Relaxed structures from a DFT study of a Si vacancy near the interface of Al2O3 on Si(001)

They can include metastable forms and reference structures, such as a clean host or a free molecule. Learned potentials proposed many of the starting structures, and made any amorphous part.

A periodic cell (Al54H4O93Si103), relaxed in r2SCAN:
254
Lattice="10.8885 0 0 0 10.8885 0 0.0498 0.3116 31.9149" pbc="T T T"
O 9.713 1.666 0
O 4.027 7.039 0.113
O 1.341 4.099 0.152
Si 5.084 5.857 0.534
Si 8.351 2.559 0.607
Si 0.195 5.231 0.603
Si 6.038 10.437 0.565
Si 3.046 8.221 0.689
Si 7.716 8.736 0.657
Si 10.658 0.458 0.769
Si 2.353 3.053 0.959
Si 1.398 6.905 1.78
Si 6.745 6.971 1.829
Si 9.494 9.638 1.895
Si 7.037 1.265 2.044
Si 4.093 4.236 1.962
Si 9.498 4.151 1.974
Si 4.248 9.713 1.978
Si 1.105 1.589 2.345
Si 8.145 5.636 3.15
Si 0.045 8.238 3.129
Si 5.548 2.791 3.176
Si 2.757 0.157 3.267
Si 2.712 5.608 3.283
Si 5.503 8.299 3.341
Si 8.498 0.053 3.605
Si 10.492 2.922 3.752
Si 6.87 4.223 4.521
Si 1.366 9.611 4.524
Si 4.138 1.518 4.594
Si 4.091 6.948 4.632
Si 9.544 6.949 4.557
Si 1.332 4.272 4.655
Si 6.896 9.613 4.686
Si 8.517 2.954 5.67
Si 10.658 10.939 5.658
Si 5.535 0.17 5.947
Si 2.714 2.854 5.929
Si 5.469 5.537 5.93
Si 0.054 5.684 5.993
Si 8.193 8.223 6.012
Si 2.755 8.34 5.968
Si 1.221 1.451 7.121
Si 7.041 1.56 7.134
Si 4.108 4.194 7.281
Si 9.577 4.286 7.291
Si 6.798 6.889 7.329
Si 9.565 9.637 7.277
Si 4.124 9.71 7.295
Si 1.433 6.998 7.351
Si 5.571 2.87 8.549
Si 2.666 0.152 8.569
Si 8.241 0.153 8.617
Si 0.015 2.852 8.61
Si 2.788 5.577 8.661
Si 8.19 5.58 8.681
Si 0.06 8.348 8.675
Si 5.462 8.313 8.659
Si 4.122 1.513 9.876
Si 9.567 1.505 10.034
Si 1.396 4.21 9.974
Si 6.843 4.21 10.022
Si 4.131 6.939 10.042
Si 9.561 6.987 9.998
Si 1.391 9.699 10.049
Si 6.862 9.683 9.979
Si 5.486 0.18 11.282
Si 2.777 2.844 11.301
Si 0.038 5.605 11.316
Si 0.027 0.152 11.437
Si 8.172 2.846 11.4
Si 5.537 5.604 11.403
Si 2.751 8.299 11.382
Si 8.209 8.332 11.388
Si 4.179 9.69 12.63
Si 4.157 4.173 12.653
Si 9.535 4.288 12.669
Si 1.369 6.929 12.738
Si 1.425 1.525 12.752
Si 6.804 1.478 12.781
Si 6.908 6.968 12.811
Si 9.52 9.685 12.814
Si 10.854 2.944 14.013
Si 2.814 5.518 13.972
Si 2.856 10.993 14.027
Si 5.443 2.86 14.135
Si 10.872 8.273 14.135
Si 5.529 8.423 14.063
Si 8.134 0.148 14.233
Si 8.274 5.573 14.198
Si 4.147 6.973 15.225
Si 1.438 4.191 15.341
Si 1.437 9.673 15.337
Si 4.096 1.471 15.539
Si 9.495 1.66 15.479
Si 6.823 4.195 15.508
Si 9.595 6.942 15.666
Si 6.764 9.682 15.692
Si 0.451 0.6 16.387
Si 2.15 2.28 16.551
Si 5.683 5.905 16.621
Si 2.674 8.138 16.593
Si 0.518 5.804 16.744
Si 7.954 2.73 17.023
Si 7.97 8.101 17.015
Si 5.591 0.432 17.08
O 1.574 7.017 17.138
O 6.845 6.905 17.269
O 6.968 1.382 17.495
H 4.887 5.363 17.74
H 0.138 0.311 17.817
O 3.594 8.715 17.778
O 2.185 2.354 18.216
O 0.436 5.042 18.196
O 8.509 8.752 18.39
O 8.285 3.351 18.456
O 5.193 0.377 18.722
Al 1.063 3.628 19.24
Al 1.617 0.856 19.279
O 1.5 10.032 19.279
Al 7.025 0.888 19.4
Al 3.742 8.268 19.44
O 8.787 0.611 19.598
O 2.505 4.668 19.591
O 5.445 7.621 19.587
O 0.347 2.053 19.683
Al 1.167 6.05 19.747
O 5.42 4.701 19.822
O 7.927 5.617 19.858
Al 8.65 9.635 19.93
Al 6.263 6.158 20.029
O 2.257 7.476 19.992
Al 7.64 3.778 20.136
O 10.697 7.21 20.093
O 6.587 2.298 20.311
O 6.909 10.166 20.314
Al 4.443 0.207 20.415
Al 0.865 8.784 20.358
O 2.898 1.056 20.503
Al 9.835 1.599 20.63
Al 3.909 4.429 20.576
O 0.282 4.681 20.572
Al 9.127 6.635 20.705
O 4.288 9.398 20.694
O 10.175 9.63 20.809
Al 6.032 8.709 20.973
O 8.087 8.111 21.09
O 9.074 3.133 21.158
O 4.142 3.037 21.632
O 6.11 6.627 21.781
O 5.233 0.732 21.924
O 10.618 0.931 22.049
O 3.414 5.499 22.007
Al 2.82 1.907 22.06
Al 5.858 2.503 22.066
O 6.937 4.061 22.059
Al 10.446 4.441 22.146
O 1.384 9.203 22.121
O 9.09 5.693 22.235
O 1.537 3.122 22.384
Al 10.647 10.033 22.524
O 6.225 9.138 22.742
Al 4.66 6.471 22.753
O 7.373 1.671 22.909
Al 8.211 8.447 22.898
Al 6.675 10.932 22.914
Al 8.333 3.122 22.974
Al 2.182 4.651 22.987
O 0.726 5.611 23.064
Al 7.233 5.577 23.107
O 10.002 8.3 23.19
O 2.18 0.893 23.334
O 3.987 7.964 23.277
O 8.362 10.22 23.262
O 10.079 3.173 23.443
Al 2.43 8.766 23.427
Al 0.437 1.811 23.513
O 5.301 2.739 23.975
O 5.497 5.574 23.987
Al 10.909 6.991 23.968
O 7.659 7.151 23.97
O 7.967 4.351 24.32
Al 4.987 9.18 24.291
O 10.761 10.818 24.255
O 2.995 4.154 24.453
O 5.744 10.83 24.506
O 1.467 7.845 24.603
Al 4.764 4.213 24.718
O 3.208 9.764 24.732
Al 9.143 10.49 24.853
Al 2.154 0.445 25.094
Al 5.095 1.428 25.098
O 1.051 2.063 25.3
O 10.271 6.149 25.384
Al 8.884 5.053 25.616
O 3.461 1.575 25.691
Al 7.406 7.68 25.663
O 5.716 8.299 25.668
O 8.558 9.051 25.712
Al 2.334 3.152 25.863
O 8.562 0.617 26.201
Al 2 8.45 26.229
O 4.516 4.355 26.496
O 7.739 6.099 26.464
O 1.45 10.236 26.463
O 5.89 2.017 26.579
O 1.858 4.903 26.623
O 3.477 7.457 26.784
O 9.873 4.22 26.852
Al 0.282 5.758 26.956
Al 3.421 5.719 27.076
Al 7.368 1.377 27.209
O 0.801 7.537 27.229
Al 8.233 9.759 27.377
Al 5.209 8.13 27.453
O 2.772 2.877 27.727
Al 4.745 2.863 27.695
O 7.261 8.288 27.693
Al 0.417 10.876 27.774
O 9.942 9.736 27.962
Al 9.674 2.983 28.051
O 7.965 2.643 28.231
Al 7.625 6.585 28.195
O 7.068 10.89 28.243
O 5.667 6.544 28.274
O 10.629 1.53 28.388
Al 10.633 8.155 28.528
O 4.724 9.425 28.455
O 9.436 6.899 28.584
O 0.512 5.245 28.723
O 4.451 1.353 28.81
Al 1.918 4.21 28.816
O 3.333 5.288 28.85
Al 2.722 1.552 28.973
O 5.612 3.772 28.973
O 1.798 10.959 28.971
Al 5.487 10.768 29.186
O 7.964 5.215 29.32
Al 5.014 5.396 29.422
Al 7.282 3.63 29.591
O 9.911 3.521 29.736
Al 9.812 5.41 29.666
O 1.681 2.739 29.882
O 0.49 8.657 29.952
Al 10.898 2.115 30.243
Al 1.403 9.979 30.425
O 5.786 10.995 30.904
O 5.545 5.524 31.036
O 0.512 0.513 31.161
O 7.503 3.149 31.224
O 10.255 5.961 31.247
H 8.196 8.713 31.179
O 2.687 9.56 31.438
H 2.999 2.394 31.909

A periodic cell (Al54H4O93Si103, charge -2), relaxed in r2SCAN:
254
Lattice="10.8885 0 0 0 10.8885 0 0.0498 0.3116 31.9149" pbc="T T T"
O 4.135 7.182 0.066
Si 0.267 5.415 0.498
Si 5.215 6.036 0.548
Si 8.411 2.608 0.567
Si 2.666 3.311 0.592
Si 6.156 10.572 0.637
Si 10.771 0.473 0.708
Si 3.152 8.352 0.681
Si 7.916 9 0.919
Si 9.677 4.171 1.838
Si 1.46 7.05 1.755
Si 1.494 1.682 1.869
Si 4.148 4.457 1.948
Si 6.919 7.091 1.861
Si 4.397 9.765 2.01
Si 7.112 1.428 2.102
Si 9.606 10.018 2.236
Si 5.539 2.906 3.102
Si 8.279 5.61 3.116
Si 2.87 0.234 3.172
Si 0.1 8.361 3.163
Si 10.792 2.699 3.33
Si 2.715 5.709 3.293
Si 5.685 8.416 3.409
Si 8.889 0.8 3.998
Si 1.339 4.208 4.529
Si 6.876 4.252 4.493
Si 9.596 6.985 4.532
Si 1.468 9.713 4.519
Si 4.19 1.581 4.557
Si 4.179 7.038 4.613
Si 7.105 9.868 4.656
Si 10.751 0.128 5.667
Si 8.175 2.668 5.676
Si 5.507 0.152 5.936
Si 2.737 2.879 5.888
Si 0.021 5.573 5.902
Si 5.501 5.582 5.89
Si 2.777 8.35 5.934
Si 8.236 8.299 5.967
Si 1.287 1.455 7.13
Si 9.514 4.105 7.134
Si 4.121 4.227 7.243
Si 6.847 1.535 7.273
Si 6.851 6.92 7.279
Si 1.399 6.952 7.262
Si 4.121 9.69 7.293
Si 9.638 9.663 7.257
Si 2.681 0.142 8.574
Si 8.238 0.136 8.597
Si 10.896 2.83 8.567
Si 5.465 2.879 8.623
Si 8.207 5.502 8.575
Si 2.777 5.588 8.613
Si 0.055 8.308 8.64
Si 5.489 8.303 8.635
Si 4.075 1.495 9.929
Si 1.384 4.205 9.932
Si 9.558 6.923 9.94
Si 9.563 1.49 10.01
Si 6.842 4.21 9.997
Si 4.134 6.933 10.009
Si 1.388 9.664 10.021
Si 6.875 9.665 9.973
Si 5.494 0.168 11.282
Si 2.729 2.834 11.312
Si 0.035 5.586 11.294
Si 0.02 0.124 11.409
Si 8.168 2.837 11.376
Si 5.535 5.597 11.382
Si 2.758 8.289 11.362
Si 8.214 8.282 11.353
Si 4.153 4.158 12.636
Si 4.179 9.679 12.625
Si 9.531 4.271 12.653
Si 1.371 6.914 12.715
Si 1.394 1.505 12.752
Si 6.808 1.467 12.774
Si 6.902 6.952 12.8
Si 9.515 9.652 12.786
Si 10.83 2.922 14.012
Si 2.814 5.505 13.956
Si 2.851 10.985 14.02
Si 5.441 2.846 14.13
Si 10.876 8.259 14.118
Si 5.526 8.409 14.059
Si 8.269 5.554 14.184
Si 8.131 11.011 14.218
Si 4.15 6.951 15.221
Si 1.429 4.177 15.321
Si 1.44 9.656 15.33
Si 4.087 1.464 15.543
Si 9.483 1.632 15.48
Si 6.828 4.174 15.512
Si 9.59 6.931 15.646
Si 6.753 9.672 15.691
Si 0.452 0.585 16.378
Si 2.135 2.277 16.55
Si 5.685 5.885 16.621
Si 2.678 8.12 16.586
Si 0.514 5.794 16.72
Si 7.953 2.701 17.035
Si 7.964 8.088 17.003
Si 5.574 0.42 17.092
O 1.571 7.003 17.127
O 6.839 6.896 17.271
O 6.951 1.366 17.515
H 4.896 5.344 17.747
H 0.142 0.306 17.813
O 3.586 8.686 17.788
O 2.139 2.355 18.22
O 0.432 5.034 18.172
O 8.506 8.734 18.379
O 8.304 3.312 18.472
O 5.17 0.373 18.741
Al 1.587 0.848 19.271
Al 0.992 3.622 19.25
O 1.481 10.023 19.289
Al 7.001 0.861 19.418
Al 3.721 8.241 19.45
O 8.762 0.576 19.608
O 5.418 7.581 19.629
O 0.315 2.031 19.704
O 2.429 4.643 19.659
Al 1.124 6.041 19.744
O 5.34 4.696 19.844
O 7.903 5.562 19.885
Al 8.631 9.586 19.932
O 2.231 7.458 19.995
Al 6.238 6.111 20.077
O 10.672 7.211 20.091
Al 7.674 3.729 20.162
O 6.578 2.285 20.323
O 6.897 10.121 20.306
Al 4.4 0.211 20.435
Al 0.843 8.772 20.364
O 2.854 1.058 20.516
O 0.137 4.706 20.522
Al 3.852 4.408 20.622
Al 9.812 1.544 20.652
Al 9.139 6.551 20.733
O 4.26 9.394 20.688
O 10.153 9.612 20.814
Al 5.998 8.697 20.976
O 8.087 8.055 21.096
O 9.075 3.079 21.194
O 4.103 3.006 21.672
O 6.116 6.578 21.82
O 5.243 0.709 21.921
Al 2.695 1.953 22.049
O 3.409 5.49 22.044
O 10.573 0.888 22.078
Al 5.839 2.488 22.099
O 6.933 4.029 22.08
O 1.356 9.184 22.132
Al 10.512 4.357 22.17
O 1.469 3.232 22.273
O 9.097 5.629 22.276
Al 10.599 9.989 22.539
O 6.194 9.115 22.737
Al 4.669 6.435 22.792
O 7.378 1.641 22.918
Al 8.193 8.394 22.899
Al 6.668 10.907 22.91
Al 8.329 3.101 23.002
Al 2.188 4.652 23.035
Al 7.225 5.54 23.141
O 0.73 5.606 23.07
O 9.985 8.266 23.201
O 8.342 10.171 23.245
O 2.059 0.952 23.332
O 3.977 7.925 23.279
Al 2.422 8.728 23.418
O 10.072 3.113 23.495
Al 0.321 1.683 23.631
O 5.346 2.741 24.011
O 5.488 5.535 24.026
Al 10.896 6.962 23.986
O 7.628 7.131 23.999
Al 4.967 9.176 24.28
O 10.679 10.799 24.279
O 7.962 4.324 24.354
O 2.991 4.041 24.45
O 5.776 10.808 24.515
O 1.465 7.826 24.61
O 3.221 9.805 24.611
Al 4.743 4.19 24.786
Al 9.059 10.472 24.862
Al 2.184 0.413 25.084
Al 5.116 1.41 25.108
O 1.014 1.98 25.387
O 10.243 6.127 25.384
O 3.468 1.52 25.601
Al 8.853 5.067 25.647
Al 7.337 7.675 25.694
O 5.635 8.276 25.682
O 8.499 9.042 25.725
Al 2.3 3.108 25.927
O 8.506 0.621 26.19
Al 1.937 8.36 26.275
O 1.46 10.161 26.436
O 1.816 4.895 26.514
O 7.693 6.095 26.49
O 5.85 2.002 26.621
O 4.496 4.389 26.555
O 9.867 4.258 26.895
O 3.402 7.395 26.886
Al 0.293 5.68 26.967
Al 7.342 1.374 27.236
Al 3.289 5.621 27.205
O 0.711 7.478 27.201
Al 8.204 9.747 27.403
Al 5.13 8.113 27.491
O 2.854 2.779 27.65
Al 4.703 2.857 27.744
O 7.198 8.29 27.68
Al 0.428 10.87 27.74
O 9.935 9.73 27.952
Al 9.682 2.989 28.056
O 7.964 2.664 28.21
Al 7.56 6.6 28.22
O 5.623 6.551 28.339
O 7.065 10.889 28.276
O 10.579 1.504 28.369
Al 10.612 8.139 28.52
O 4.717 9.436 28.494
O 9.342 6.967 28.633
O 0.514 5.349 28.801
O 4.455 1.361 28.922
O 1.809 10.998 28.916
Al 2.707 1.618 28.957
O 5.587 3.791 29.005
O 3.258 5.253 29.031
O 7.939 5.212 29.311
Al 5.482 10.775 29.259
Al 4.991 5.401 29.5
Al 7.26 3.628 29.573
O 9.947 3.551 29.721
Al 1.755 4.531 29.736
Al 9.746 5.462 29.651
O 0.658 8.6 29.839
O 1.625 2.715 29.927
Al 10.834 2.041 30.204
Al 1.46 9.977 30.359
O 0.401 0.4 31.034
O 5.895 10.986 30.951
O 5.615 5.597 31.074
O 7.556 3.123 31.169
O 10.277 6.109 31.168
H 3.55 3.096 31.386
O 2.732 9.683 31.436
H 8.608 9.063 31.499
O 1.626 4.734 31.616
O 9.815 1.98 31.87

A periodic cell (Al54H4O93Si103, charge -1, net moment 1 μB), relaxed in r2SCAN:
254
Lattice="10.8885 0 0 0 10.8885 0 0.0498 0.3116 31.9149" pbc="T T T"
O 4.061 7.185 0.073
Si 0.23 5.427 0.475
Si 5.179 6.059 0.514
Si 6.008 10.483 0.52
Si 8.373 2.619 0.56
Si 2.663 3.349 0.557
Si 3.072 8.355 0.674
Si 10.663 0.487 0.77
Si 7.877 9.098 1.005
Si 6.786 1.432 1.803
Si 1.534 1.666 1.804
Si 9.646 4.188 1.838
Si 1.34 7.131 1.763
Si 6.903 7.103 1.816
Si 4.106 4.508 1.945
Si 4.342 9.713 2.013
Si 9.308 10.255 2.545
Si 5.487 2.925 3.103
Si 8.278 5.649 3.104
Si 2.881 0.241 3.167
Si 0.12 2.874 3.25
Si 10.871 8.495 3.221
Si 2.667 5.775 3.278
Si 5.604 8.32 3.387
Si 9.664 1.25 4.294
Si 7.08 9.781 4.449
Si 6.923 4.226 4.452
Si 1.528 9.699 4.53
Si 4.203 1.573 4.563
Si 1.427 4.29 4.597
Si 4.167 6.972 4.624
Si 9.599 6.998 4.551
Si 8.262 2.712 5.707
Si 5.593 0.125 5.845
Si 0.119 0.121 5.872
Si 2.81 2.901 5.917
Si 0.049 5.616 5.929
Si 5.555 5.553 5.886
Si 2.832 8.338 5.947
Si 8.224 8.338 5.914
Si 6.908 1.495 7.229
Si 9.579 4.141 7.174
Si 1.439 1.509 7.257
Si 4.188 4.233 7.269
Si 6.892 6.936 7.263
Si 1.441 6.972 7.284
Si 4.2 9.703 7.265
Si 9.641 9.662 7.252
Si 2.798 0.136 8.622
Si 8.28 0.141 8.608
Si 0.06 2.853 8.613
Si 5.542 2.865 8.606
Si 8.242 5.527 8.584
Si 2.823 5.597 8.623
Si 0.086 8.325 8.643
Si 5.53 8.304 8.628
Si 4.168 1.5 9.956
Si 9.603 1.497 10.024
Si 1.439 4.224 9.959
Si 6.889 4.213 9.995
Si 4.175 6.944 10.014
Si 9.601 6.937 9.95
Si 1.434 9.673 10.023
Si 6.916 9.661 9.975
Si 5.557 0.164 11.305
Si 2.786 2.838 11.317
Si 0.078 5.6 11.307
Si 0.063 0.13 11.414
Si 8.208 2.844 11.385
Si 5.572 5.597 11.379
Si 2.793 8.292 11.368
Si 8.252 8.287 11.361
Si 4.195 4.166 12.645
Si 4.215 9.681 12.63
Si 9.571 4.279 12.657
Si 1.41 6.923 12.728
Si 1.437 1.511 12.751
Si 6.856 1.472 12.789
Si 6.936 6.952 12.799
Si 9.553 9.659 12.789
Si 10.866 2.924 14.012
Si 2.848 5.506 13.964
Si 2.885 10.989 14.021
Si 5.476 2.849 14.135
Si 10.907 8.263 14.12
Si 5.556 8.405 14.06
Si 8.3 5.556 14.184
Si 8.17 11.012 14.227
Si 4.179 6.953 15.227
Si 1.459 4.179 15.324
Si 1.469 9.661 15.326
Si 4.111 1.472 15.543
Si 9.515 1.636 15.483
Si 6.862 4.177 15.513
Si 9.616 6.937 15.643
Si 6.779 9.674 15.688
Si 0.48 0.585 16.375
Si 2.158 2.279 16.556
Si 5.713 5.884 16.622
Si 2.699 8.121 16.585
Si 0.533 5.795 16.716
Si 7.975 2.698 17.039
Si 7.987 8.09 16.997
Si 5.591 0.422 17.088
O 1.591 7.004 17.111
O 6.865 6.898 17.261
O 6.968 1.366 17.506
H 4.932 5.33 17.747
H 0.163 0.298 17.805
O 3.599 8.69 17.788
O 2.145 2.352 18.221
O 0.435 5.035 18.163
O 8.528 8.737 18.368
O 8.323 3.306 18.475
O 5.175 0.375 18.729
Al 1.584 0.84 19.27
Al 0.983 3.618 19.25
O 1.473 10.015 19.28
Al 7.004 0.856 19.417
Al 3.72 8.231 19.448
O 8.763 0.572 19.603
O 5.417 7.568 19.625
O 0.311 2.023 19.697
O 2.416 4.639 19.662
Al 1.117 6.035 19.75
O 5.322 4.689 19.837
O 7.893 5.551 19.882
Al 8.631 9.581 19.926
O 2.225 7.453 19.987
Al 6.228 6.096 20.082
O 10.665 7.206 20.09
Al 7.678 3.721 20.165
O 6.577 2.281 20.315
O 6.896 10.114 20.29
Al 4.397 0.205 20.425
Al 0.837 8.767 20.358
O 2.848 1.046 20.515
O 0.118 4.701 20.511
Al 3.84 4.401 20.622
Al 9.812 1.535 20.65
Al 9.132 6.54 20.729
O 4.261 9.389 20.676
O 10.148 9.606 20.809
Al 5.998 8.693 20.962
O 8.076 8.046 21.084
O 9.074 3.068 21.198
O 4.092 2.996 21.667
O 6.105 6.561 21.823
O 5.242 0.701 21.909
Al 2.682 1.947 22.045
O 3.394 5.481 22.045
O 10.568 0.878 22.077
Al 5.829 2.48 22.092
O 6.924 4.018 22.073
O 1.346 9.178 22.127
Al 10.498 4.343 22.162
O 1.453 3.226 22.258
O 9.085 5.618 22.272
Al 10.59 9.978 22.534
O 6.186 9.106 22.726
Al 4.654 6.428 22.792
O 7.364 1.633 22.921
Al 8.178 8.386 22.887
Al 6.657 10.9 22.906
Al 8.319 3.09 23.002
Al 2.169 4.643 23.028
Al 7.21 5.528 23.132
O 0.712 5.596 23.065
O 9.969 8.258 23.191
O 8.329 10.163 23.239
O 2.052 0.955 23.339
O 3.958 7.921 23.265
Al 2.401 8.716 23.417
O 10.062 3.103 23.499
Al 0.306 1.671 23.631
O 5.318 2.726 24.002
O 5.468 5.522 24.027
Al 10.872 6.949 23.976
O 7.62 7.117 23.984
O 7.943 4.31 24.348
Al 4.947 9.167 24.262
O 10.672 10.783 24.276
O 2.961 4.027 24.447
O 5.752 10.797 24.507
O 1.437 7.817 24.607
O 3.197 9.79 24.619
Al 4.715 4.174 24.774
Al 9.048 10.459 24.853
Al 2.162 0.402 25.089
Al 5.086 1.397 25.099
O 0.986 1.961 25.394
O 10.22 6.122 25.382
O 3.445 1.513 25.622
Al 8.831 5.057 25.637
O 5.618 8.248 25.646
Al 7.322 7.66 25.67
O 8.48 9.03 25.714
Al 2.264 3.099 25.923
O 8.496 0.608 26.186
Al 1.914 8.354 26.267
O 1.438 10.155 26.447
O 4.453 4.36 26.548
O 1.772 4.879 26.506
O 7.667 6.084 26.474
O 5.824 1.995 26.611
O 3.374 7.358 26.843
O 9.833 4.252 26.898
Al 0.259 5.679 26.96
Al 7.316 1.362 27.213
Al 3.249 5.598 27.18
O 0.694 7.475 27.213
Al 5.086 8.072 27.426
Al 8.172 9.732 27.384
O 2.791 2.778 27.664
Al 4.654 2.833 27.724
O 7.165 8.278 27.666
Al 0.387 10.863 27.729
O 9.901 9.721 27.953
Al 9.652 2.978 28.051
O 7.936 2.639 28.211
Al 7.527 6.591 28.196
O 7.012 10.869 28.237
O 5.589 6.532 28.307
O 10.546 1.495 28.378
O 4.623 9.416 28.37
Al 10.578 8.13 28.521
O 9.31 6.953 28.62
O 0.477 5.338 28.802
O 4.4 1.336 28.889
Al 2.655 1.6 28.954
O 5.543 3.764 28.999
O 3.221 5.243 29.013
O 1.733 10.99 28.951
Al 5.402 10.725 29.145
O 7.898 5.203 29.291
Al 7.222 3.62 29.546
Al 4.954 5.386 29.464
Al 9.705 5.45 29.632
O 9.912 3.538 29.722
Al 1.725 4.513 29.71
O 0.579 8.579 29.88
O 1.592 2.697 29.961
Al 10.795 2.026 30.208
Al 1.363 9.972 30.384
O 5.76 10.812 30.85
O 5.554 5.609 31.048
O 0.298 0.378 31.096
O 7.53 3.172 31.166
O 10.208 6.09 31.168
H 3.56 3.16 31.354
O 2.656 9.699 31.446
O 1.602 4.763 31.61
H 8.764 9.223 31.685
O 9.773 2.018 31.894
